First-principles data

crystal & symmetry & functional & result \\
\hline
TaRb₃O₄ & P2₁3 & r2SCAN+rVV10 & volume 21.2 Å³ per atom \\
YbRh2 & Fd-3m & r²SCAN & highest magnetic moment on any atom 0.45 μ_B; saturation magnetic polarisation Js 0.00 T; magnitude of the spin polarization at the Fermi level 0.0 %; lowest energy among non-FM spin configurations, referenced to FM -24 meV per magnetic atom \\